Calculated properties

Calculations on platinum at the rhodium position in tetragonal Rh2PdSb (I4/mmm, no. 139) (1-in-16 replacement) with HSEsol yield a density of states within about 0.4 eV of the Fermi energy of 0.583 states/eV per atom.
With HISS, we obtain for tetragonal La2Pd3AlSi4 (P-4m2, no. 115) a density of states within about 0.4 eV of the Fermi energy of 0.251 states/eV per atom.
Calculations on trigonal PtPd3Te8 (P-3m1, no. 164) with HSE yield a density of states within about 0.4 eV of the Fermi energy of 0.359 states/eV per atom.
With HISS, we obtain for a neutral missing indium atom (12-fold site) in tetragonal LaRuIn5 (P4/mmm, no. 123) (simulation box of 28 atoms) a density of states within about 0.4 eV of the Fermi energy of 0.433 states/eV per atom.
Calculations on a neutral silicon-on-tin antisite (site 4 of 6) in triclinic Sn6GeSi3 (P1, no. 1) (simulation box of 30 atoms) with HISS yield a density of states within about 0.4 eV of the Fermi energy of 0.052 states/eV per atom.
With BEEF-vdW, we obtain for P substituting for N (site 5 of 5) in Hf4Zr3C2N5 (I4mm) (20% P) a density of states within about 0.4 eV of the Fermi energy of 0.295 states/eV per atom.
With GGA-PBEsol, we obtain for sodium at the vanadium position in tetragonal spinel ZnV2O4 (1-in-8 replacement) (remark: not the ground state) a density of states within about 0.4 eV of the Fermi energy of 0.582 states/eV per atom, a spin polarization near the Fermi level of 81.57 %, a total spin moment m_s of the cell of 11.98 μB and a highest spin moment of any atom of 1.518 μB.
Calculations on Ta substituting for Cd in CdO (Fm-3m) (1 in 16) with r²SCAN yield a density of states within about 0.4 eV of the Fermi energy of 0.087 states/eV per atom.
With r²SCAN-L, we obtain for Sc2PBi (R-3m) a density of states within about 0.4 eV of the Fermi energy of 0.355 states/eV per atom.
Calculations on gallium at the germanium position (4-fold site) in tetragonal La2AgCu4Ge3 (P-4m2, no. 115) (1-in-12 replacement) with HSE yield a density of states within about 0.4 eV of the Fermi energy of 0.325 states/eV per atom.
Calculations on Hf2Zr3NbN6 (P4mm) with WC yield a density of states within about 0.4 eV of the Fermi energy of 0.344 states/eV per atom.
With r²SCAN+rVV10, we obtain for iron at the platinum position in tetragonal PtAuCu6 (P4/mmm, no. 123) (1-in-4 replacement) (remark: doubtful: the run may have ended in a false, metastable or unconverged electronic or spin state) a density of states within about 0.4 eV of the Fermi energy of 0.330 states/eV per atom and a spin polarization near the Fermi level of -24.34 %.
Calculations on trigonal Ga5Al3N6As2 (P3m1, no. 156) with GGA-PBEsol yield a density of states within about 0.4 eV of the Fermi energy of 0.158 states/eV per atom.
With r²SCAN, we obtain for chromium at the hafnium position (site 1 of 2) in rhombohedral CaHf4S8 (R-3m, no. 166) (1-in-8 replacement) a density of states within about 0.4 eV of the Fermi energy of 0.322 states/eV per atom, a spin polarization near the Fermi level of 23.17 %, a total spin moment m_s of the cell of 3.707 μB and a highest spin moment of any atom of 3.446 μB.
With DFT-LDA, we obtain for a neutral molybdenum-on-vanadium antisite in trigonal VMo3Ga2C2 (P3m1, no. 156) (simulation box of 32 atoms) a density of states within about 0.4 eV of the Fermi energy of 0.603 states/eV per atom.
Calculations on tetragonal BaLaO (P4/nmm, no. 129) with GAM yield a density of states within about 0.4 eV of the Fermi energy of 1.389 states/eV per atom.